Computed values

| Compound | System | Theory | Remark | Result |
|---|---|---|---|---|
| HCOOH* → CHOH* + O* on Ir(111) with 2.5 Me-amd per nm² | 1.61 nm² cell, Me-amd: N,N'-dimethylacetamidinate | harmonic transition-state theory on optB88-vdW//rev-vdW-DF2 | the same calculation in rev-vdW-DF2 missed its lab check on clean surfaces' barriers | log10(k_f/s⁻¹) at 200 °C -0.1; log10(k_f/s⁻¹) at 300 °C 1.8; log10(k_f/s⁻¹) at 400 °C 3.1; log10 of the reverse rate coefficient in s⁻¹ per surface site at 300 °C, for unit coverages of the reacting species 8.0 |
| CH₃CH₂OH* dissociation to CH₂CH₂OH* + H* on CO/Ru(0001) with 9.8 CO species/nm² | 1.02 nm² cell | harmonic transition-state theory on r2SCAN+rVV10//rev-vdW-DF2 | the same calculation in rev-vdW-DF2 missed its lab check on clean surfaces' barriers | log10(k_f/s⁻¹) at 200 °C 3.1; log10(k_f/s⁻¹) at 300 °C 4.7; log10(k_f/s⁻¹) at 400 °C 5.8; log10 of the reverse rate coefficient in s⁻¹ per surface site at 300 °C, for unit coverages of the reacting species 3.5 |
| the reaction CH3OH* → CH3* + OH* on Mo(110) precovered with 1.7 PhEt per nm² | 1.75 nm² cell, PhEt: ethylbenzene | harmonic transition-state theory on RPBE//rev-vdW-DF2 | the search may have missed a lower arrangement of the layer; the reactant is unbound in this method, so this means little | log10(k_f/s⁻¹) at 200 °C 3.4; log10(k_f/s⁻¹) at 300 °C 5.2; log10(k_f/s⁻¹) at 400 °C 6.5 |
| formation of CH₃* and OH* from CH₃OH* on rhodium (111) precovered with CH₂CHCH₂ at an areal density of 3.0 × 10¹⁴ cm⁻² | 1.01 nm² cell | harmonic transition-state theory on r2SCAN+rVV10//rev-vdW-DF2 | the same calculation in rev-vdW-DF2 missed its lab check on clean surfaces' barriers; a lower path, on which other bonds change too, may exist; the slab's lower magnetic state isn't used | log10(k_f/s⁻¹) at 200 °C -8.7; log10(k_f/s⁻¹) at 300 °C -5.2; log10(k_f/s⁻¹) at 400 °C -2.6; log10 of the reverse rate coefficient in s⁻¹ per surface site at 300 °C, for unit coverages of the reacting species -7.6; common logarithm of the reaction probability per surface collision from the gas phase at 300 °C, layer blocking not included -15.3 |